Computed values

- iridium antimonide (IrSb2) (P21/c, monoclinic), (0 0 1) surface, film 6.1 angstroms in thickness: DFT (PBEsol) γ_surf 0.95 J/m2